* Sc4AgRh3 [#229]: WC (remark: doubtful: it includes the strain energy of another functional's geometry) formation energy referenced to the Pm-3m phases of ScRh and ScAg 43.19 meV atom⁻¹